Calculated properties

Compound & Symmetry & Functional & Frequency of the lowest Γ-point optical mode (negative values denote imaginary frequencies) [cm-1] \\
\hline
Ta2Mn4GeSi & P4/mmm & PET-OMat-S (machine-learned potential) & 115.7 \\